β-Si3N4(0001) with 6.0 NH2 and 6.0 NH per nm², etch step (*N)2(*NH)SiBr + HF(g) → (*N)2SiBrF···*NH2 (HF adding across the Si-N back bond (to *NH)), 1.50 nm² cell / HSE06-D3(BJ)//r2SCAN+rVV10 with a CCSD(T) cluster correction (remark: not checked against measurements) / initial-state adsorption energy E_ad (negative for binding): -0.75 eV
Ga-Zn-O in the amorphous phase (Ga:Zn at. ratio 2:1), O atom (neighbours Ga at 1.84 Å (which has 4 O), Ga at 1.85 Å (3 O), Zn at 2.04 Å (4 O); 4.84 Å from the defect) at an O vacancy holding one H (charge 0; as H on metal; the missing O was bonded to 2 Ga and 1 Zn; nearest metals Ga at 1.6 Å, Zn at 1.8 Å, Ga at 3.0 Å, Zn at 3.3 Å and Ga at 3.4 Å) / HSE06 on r2SCAN geometries (remark: not checked against measurements; a learned potential made the glass; this form is never the stable one in HSE06) / isotropic hyperfine interaction constant of the ¹⁷O nucleus: -44.0 MHz / ¹⁷O hyperfine principal value (smallest in magnitude): -28.6 MHz / principal ¹⁷O HFCC (middle in magnitude): -29.1 MHz / ¹⁷O hyperfine tensor eigenvalue of greatest magnitude: -74.4 MHz